Crystal, Symmetry, Case, Method, Remark, Result
the reaction PO* → O* + P* on Ru/Si-terminated CsCl-type RuSi(110), -, -, r2SCAN+rVV10//rev-vdW-DF2, the same calculation in rev-vdW-DF2 missed its lab check, barrier height from the adsorbed reactant to the transition state 0.82 eV
a-SiO2 with a surface OH coverage of 4.1 per nm², -, "reaction [C2H3O2]* + Ta(NMe2)5 → NMe2* + [C2H3O2]Ta(NMe2)4 (Ta(NMe2)5 = pentakis(dimethylamido)tantalum) at a full inhibitor layer of acetic acid (bound by AcOH + OH* → C2H3O2* + H2O; 3.4 per nm²), surface cell area 1.45 nm²", optB88-vdW//r2SCAN+rVV10, not checked against measurements; one patch of a glass that a learned potential made; the slab has a lower form, "energy of the adsorbed products relative to the separated reactants -1.84 eV; ΔE, separated reactants → separated products -0.79 eV"
Sb–OH bond cleavage in gas-phase Sb(OH), -, -, B2GP-PLYP-D3(BJ)//ωB97X-D3(BJ), not checked against measurements, bond dissociation energy at 0 K 3.03 eV
amorphous TiO2 with 4.1 OH per nm², -, "reaction O-H* + Ru(tmm)(CO)3 → O-Ru(CO)3(tmm·H)* (Ru(tmm)(CO)3 = tricarbonyl(trimethylenemethane)ruthenium) at a full inhibitor layer of butylphosphonic acid (bound by BuPO3H2 + OH* → PC4H10O3* + H2O; 3.4 per nm²), less one molecule per cell,, 1.46 nm² cell", r2SCAN+rVV10, not checked against measurements; one patch of a glass that a learned potential made; the reference layer relaxed to a lower form, energy of the adsorbed products relative to the separated reactants 1.19 eV
zinc-blende BN, -, "Ru_i center, under the most favourable growth conditions for the dopant, Δμ_Ru = 0 eV relative to the elemental phase", r2SCAN with HSE06 band edges, a lower state may be missing; not checked against measurements, ΔEf(q = +1) with the Fermi energy at the VBM 15.39 eV
gaseous Ir(PF3)2⁺, -, cation of: bis(trifluorophosphine)iridium, ωB97M-V//ωB97X-D3(BJ), -, spin multiplicity of the lowest electronic state 1
InGaZnO4, P2/m, "Cr on Ga's site, Ga and Zn ordered in rows, charge +1, spin 1, about Cs symmetry, nucleus: O with 1 Cr at 1.75 Å and 2 Zn at 2.04 Å, 1.75 Å from the atom with the most spin", HSE06, -, ¹⁷O HFC principal value Aii (lowest in magnitude) 7.53 MHz; principal component of A(¹⁷O) with the second-largest magnitude 10.9 MHz; largest-magnitude principal value of the ¹⁷O hyperfine tensor -12.1 MHz; core spin-polarisation contribution to A_iso(¹⁷O) -1.31 MHz
"N2O adsorbed on a free monolayer of MoS2, with one top S in 16 missing", -, "coverage 0.72 per nm², reacted: split into N2 (unbound) and O (on Mo), 1 N-O bond opened", rev-vdW-DF2//r2SCAN+rVV10, not checked against measurements; other products may be lower, reactive adsorption energy relative to the gas-phase molecule (negative = exothermic) -4.63 eV
reaction Ir(C2H4)2(Cp)* → Ir(cyclo[CCHCHCHCH])(C2H4)2* + H* on Al/Ir-terminated IrAl(110), -, -, optB88-vdW//rev-vdW-DF2, this method puts whole depositions too far uphill, ΔEr (each adsorbed species calculated separately) -1.75 eV
Br atom adsorbed on Mo(110) at a N precoverage of 8.0 nm⁻², -, supercell area of 1.12 nm², optB88-vdW//rev-vdW-DF2, the same calculation in rev-vdW-DF2 missed its lab check on clean surfaces, E_ads (negative if bound) -2.85 eV; ΔE_ads relative to the clean surface (positive = weaker adsorption) 1.17 eV
the gas-phase ion-pair formation e⁻ + SiH2(NMe2) → SiH(NMe2)⁺ + H⁻ + e⁻, -, -, ωB97M-V//ωB97X-D3(BJ), not checked against measurements, thermochemical onset at 0 K 9.37 eV
amorphous In-Ga-Zn oxide (In:Ga:Zn = 1:2:1), -, "Zn atom (with a share of the trapped electrons; neighbours O at 1.89, 1.98 and 2.04 Å; nearest metal Ga at 2.38 Å; 3.44 Å from the defect) at an O vacancy holding one H (charge -1; as H on metal; the missing O was bonded to 1 In, 2 Ga and 1 Zn; nearest metals Zn at 1.8 Å, In at 2.2 Å, Ga at 2.4 Å, Ga at 3.1 Å and Zn at 3.4 Å)", r²SCAN, "such values missed their lab check; a learned potential made the glass; it may ionize in a larger cell; metals trap two of the electrons, and in HSE06 such forms are almost never as stable as charge +1", ⁶⁷Zn C_Q 19.0 MHz; EFG asymmetry parameter η 0.43
SiO2 on Si(001), -, Si atom (bonded to 3 O at 1.62 to 1.64 Å and 1 Si at 2.57 Å; 1.3 Å from the defect's centre; 1.2 Å into the amorphous SiO2 from the interface) at an O vacancy (charge 0; 0.5 Å into the amorphous SiO2 from the interface) in a stack, HSE06 ΔSCF, atoms' shifts narrowly missed their lab check; one small model of the interface; the frozen core made Si's shifts 12% too large in test molecules; includes this model's interface dipole, Si 2p BE shift (zero at the mean line inside defect-free Si) 2.84 eV
the reaction CH2CN* → CH2* + CN* on Si-terminated IrSi(011) (axes b < a < c), -, -, harmonic transition-state theory on rev-vdW-DF2, "this method missed its lab check on barriers; the barrier may be far too high, as the path may not begin at the reactant's lowest pose", "log10 of the rate constant of the forward reaction in s⁻¹ at 200 °C -2.2; log10 of the rate constant of the forward reaction in s⁻¹ at 300 °C 0.3; log10 of the rate constant of the forward reaction in s⁻¹ at 400 °C 2.2; log10 of the reverse rate coefficient in s⁻¹ per surface site at 300 °C, for unit coverages of the reacting species 5.0"
wurtzite Al0.67Sc0.33N with Ca on 2.08% of the cation sites and Si on 2.08% of the cation sites, -, "stress-free, one quasi-random Al30Sc16SiCaN48 cell, single domain", r²SCAN, not checked against measurements, "piezoelectric stress constant e33 2.43 C/m2; piezoelectric stress constant e31 -0.66 C/m2; piezoelectric stress constant e15 -0.25 C/m2; e31,f -2.16 C/m2"
β-Si3N4, -, "P_Si–P_Si, charge -1, spin 1/2, about C1 symmetry, nucleus: P with 4 N at 1.54 to 1.70 Å, part of the defect, 4.57 Å from the atom with the most spin", HSE06, this charge is never the stable one; the isotropic part lacks core polarization, smallest-magnitude principal value of the ³¹P hyperfine tensor 0.31 MHz; ³¹P principal hyperfine coupling constant (intermediate in magnitude) -0.40 MHz; ³¹P A-tensor principal component of greatest magnitude -0.59 MHz